DFT results

Calculations on tetragonal Mg$_{2}$TeSe (No. 129) ((4,4) superlattice) with DFT (PBEsol) yield a cell volume per atom of 23.1 Å³ per atom.

Calculations on Sc4HfTiIr6 (C2/m) (+1% biaxial strain in the (100) plane, other dimensions held) with DFT (PBEsol) yield a softest optical mode frequency at q = 0 (negative if unstable) of 59.38 cm-1.

With PET-OMat-S (machine-learned potential), we obtain for rhombohedral Li$_{2}$MgZnH$_{6}$ (No. 146) (under 12 GPa pressure) a cell volume per atom of 7.3 Å³ per atom.

Calculations on trigonal Hf$_{2}$TiSe$_{3}$Te$_{3}$ (No. 156) (under 0.5 GPa pressure) with HSE06+D3(BJ) yield a calculated electronic band gap of 0.00 eV.

Calculations on rhombohedral HfSeH$_{2}$ (No. 160) (biaxial ε$_{∥}$ = -1.5%, (0001) plane) with DFT (PBEsol) (remark: without LO-TO splitting) yield an ω$_{max}$(Γ) of 1461 cm-1.

Calculations on trigonal NiAuSn$_{2}$ (No. 164) with PET-OMat-S (machine-learned potential) yield a frequency of the highest optical mode at Γ in the computed cell of 223.0 cm-1 and a formation energy referenced to the P63/mmc phases of AuSn and NiSn of -2.748 meV per atom.

Calculations on orthorhombic Cd$_{2}$ZrO$_{4}$ (No. 55) with DFT (PBEsol) (remark: without LO-TO splitting) yield an ω$_{max}$(Γ) of 633 cm-1.

With r2SCAN meta-GGA, we obtain for cubic Sr$_{2}$H$_{3}$F (No. 224) a harmonic mean of the directional hole effective masses of 0.460 m_e, a polycrystalline shear modulus in the Voigt-Reuss-Hill approximation of 29.57 GPa, a Young's modulus E in the Hill approximation of 73.00 GPa, a frequency of the highest optical mode at Γ in the computed cell of 1009 cm-1, a formation energy referenced to the Fm$\bar{3}$m phases of SrF$_{2}$ and SrH$_{2}$ of -1.178 meV per atom and a VRH Poisson's ratio of 0.234.

Calculations on FeAlGe (P4/nmm) (+2.25% shear strain between [110] and [001]) with HSE06 hybrid DFT (remark: without LO-TO splitting) yield an ω$_{max}$(Γ) of 379 cm-1.

Calculations on rhombohedral SrCaO$_{2}$ (No. 166) (biaxial ε$_{∥}$ = -1.5%, (11$\bar{2}$0) plane) with r2SCAN meta-GGA yield a softest optical mode frequency at q = 0 (negative if unstable) of 145.7 cm-1, a directionally averaged lattice thermal conductivity κ$_{L}$ at 300 K of 10.59 W m⁻¹ K⁻¹, a lattice contribution to the thermal conductivity normal to the c axis at 300 K of 10.83 W m⁻¹ K⁻¹, a c-axis κ$_{lat}$ at 300 K of 10.12 W m⁻¹ K⁻¹ and an average lattice thermal conductivity of the isotopically pure crystal at 300 K of 10.69 W m⁻¹ K⁻¹.

With r2SCAN meta-GGA, we obtain for monoclinic InGaBAs$_{3}$ (No. 8) a cell volume per atom of 21.0 Å³ per atom.

With EV93, we obtain for orthorhombic Ba$_{2}$As$_{2}$O$_{7}$ (No. 74) a harmonic mean of the directional hole effective masses of 1.550 m_e.

With HSE06 hybrid DFT, we obtain for RbCdYBr5Cl (P1) a ΔE$_{f}$ of -1.82 eV atom⁻¹.

With DFT (PBEsol), we obtain for tetragonal CdHgS$_{2}$ (No. 122) (biaxial ε$_{∥}$ = +1.5%, (100) plane) a cell volume per atom of 25.2 Å³ per atom.

With r2SCAN meta-GGA, we obtain for rhombohedral BaBiO$_{3}$ (+3.38% [1$\bar{1}$00]/[0001] shear strain) (remark: doubtful: the cells may differ in a second way, such as a distortion that only some of them made, so their differences needn't come from the stated change) an avg. NN distance r$_{NN}$ of 2.262 angstrom, a shortest Bi–neighbor distance in the first coordination shell of 2.119 angstrom and a longest Bi–neighbour distance in the first coordination sphere of 2.313 angstrom.

Calculations on tetragonal Ba$_{4}$Ge$_{3}$O$_{10}$ (No. 139) (uniaxial [110] strain of +0.75%) with LC-ωPBE yield a calculated electronic band gap of 7.53 eV.

With PBEsol+SOC, we obtain for tetragonal MnCo$_{3}$Ga$_{4}$ (No. 123) (+3% [001] uniaxial strain, lateral dimensions fixed) a magnetic moment per atom of 0.28 μ_B/atom.

Calculations on Sn4S6TeSe (P3m1) with rVV10 yield a cell volume per atom of 25.4 Å³ per atom.

With PET-OMAD-S (machine-learned potential), we obtain for D022 TaAl$_{3}$ (+0.75% [100]/[001] shear strain) (remark: without LO-TO splitting) an ω$_{max}$(Γ) of 341 cm-1.

With HSE06 hybrid DFT, we obtain for tetragonal CoPd$_{2}$Ni (No. 123) (remark: doubtful: it relaxed to a cell whose proportions differ from the given one's by over 8%) a cell volume per atom of 13.7 Å³ per atom.

With MACE-MPA-0 (machine-learned potential), we obtain for trigonal HfTiNS (No. 164) a compression modulus of 165 GPa.

With HSE06 hybrid DFT, we obtain for CoNi3Pd2 (P2/m) a magnetic moment per atom of 0.98 μ_B/atom.

With BEEF-vdW, we obtain for rhombohedral ZrTe$_{2}$ (No. 166) a DOS within ~0.2 eV of E$_{F}$ of 0.298 states/eV per atom and a ⟨v$_{F}$⟩ of 4.300 10⁵ m/s.

With DFT-LDA, we obtain for antifluorite Mg$_{2}$C a cell volume per atom of 12.9 Å³ per atom.

Calculations on tetragonal Ge$_{5}$S$_{2}$Se$_{3}$ (No. 139) with MACE-MPA-0 (machine-learned potential) (remark: without LO-TO splitting) yield an ω$_{max}$(Γ) of 219 cm-1.

Calculations on tetragonal BeSe (No. 136) with PET-OMat-S (machine-learned potential) yield a directionally averaged lattice thermal conductivity κ$_{L}$ at 300 K of 37.91 W m⁻¹ K⁻¹, a lattice contribution to the thermal conductivity normal to the c axis at 300 K of 29.93 W m⁻¹ K⁻¹, a c-axis κ$_{lat}$ at 300 K of 53.86 W m⁻¹ K⁻¹ and an average lattice thermal conductivity of the isotopically pure crystal at 300 K of 50.42 W m⁻¹ K⁻¹.

Calculations on cubic ZnTiF$_{6}$ (No. 225) with HSE06 hybrid DFT (remark: without LO-TO splitting) yield an ω$_{max}$(Γ) of 687 cm-1.

Calculations on SrAlInSnO6 (R3) with r2SCAN meta-GGA yield an ε(0) of 9.1.

With LDA (VWN), we obtain for rhombohedral CdAg (No. 166) a DOS within ~0.2 eV of E$_{F}$ of 0.286 states/eV per atom, a direction-averaged ω$_{p}$ of 8.781 eV, a Drude ħω_p (ab-plane component) of 8.733 eV, a c-axis Drude plasma frequency of 8.877 eV, a ⟨ρλ⟩ (orientational average) of 9.164 10⁻¹⁶ Ω m² and a basal-plane resistivity scaling figure of merit (ρ$_{0λ}$) of 9.103 10⁻¹⁶ Ω m².

With HSE06 hybrid DFT, we obtain for tetragonal W$_{3}$Mo$_{5}$ (No. 123) (remark: without LO-TO splitting) an ω$_{max}$(Γ) of 279 cm-1.

With PET-OMAD-S (machine-learned potential), we obtain for orthorhombic MgZnAl (No. 63) a cell volume per atom of 17.7 Å³ per atom.

Calculations on tetragonal RbP$_{3}$ (No. 140) with r2SCAN+D3(BJ)-ATM yield an ε(0) of 6.8.